Simulation summary

## H-passivated Si(100)-2×1 surface made up of H–Si–Si–H dimers, band of the O-C stretch of CH3 bonded to O (mixed with the skeletal bend at Si bonded to C, two O and Si; 3 modes per cell) at the reacting site after the step Si-H* + Si(nPr)(OMe)3 → Si-Si(nPr)(OMe)2* + MeOH, 1.2 nm² surface cell
r²SCAN+rVV10 results
remark: the product may have lower forms
harmonic wavenumber (intensity-weighted mean): 1087 cm-1
harmonic wavenumber with D in place of H: 1039 cm-1